Calculated properties

Q: What does LAK + Landauer transport give for the Mo-doped Σ7 (0001) twist grain boundary of hcp Ru (replacing Ru, 2.26 solute atoms per nm²) (remark: the same calculation in r2SCAN missed its lab check on pure metals' clean boundaries; may not be converged)?
A: The impurity-induced excess boundary resistance (resistance × area) is 0.044 fΩ m², the RA product is 0.677 fΩ m², the average probability of electron reflection is 53.4 % and the Landauer conductance per unit cross-sectional area is 0.7888 ×10¹⁵ S/m².

Task: estimate the LAK + Landauer transport result for Ta at the Σ3 (112)[11̄0] CTB in BCC Mo (replacing Mo, 1.37 solute atoms per nm²) (remark: the same calculation in r2SCAN missed its lab check on pure metals' clean boundaries; the solute hardly binds there; the solute's site lies off the boundary plane; may not be converged).
Answer: impurity-induced excess boundary resistance (resistance × area) 0.042 fΩ m², RA product 0.718 fΩ m², average probability of electron reflection 45.3 % and Landauer conductance per unit cross-sectional area 0.6307 ×10¹⁵ S/m²

Q: What does r2SCAN + Landauer transport give for the nitrogen-containing Σ = 3 (111)[11̄0] symmetrical tilt (coherent twin) boundary in face-centred cubic Cu (solute in interstitial positions, 1.51 per nm² of boundary area) (remark: this method missed its lab check on pure metals' clean boundaries; may not be converged)?
A: The impurity-induced excess boundary resistance (resistance × area) is 0.237 fΩ m², the RA product is 0.262 fΩ m², the average probability of electron reflection is 22.6 % and the Landauer conductance per unit cross-sectional area is 0.8626 ×10¹⁵ S/m².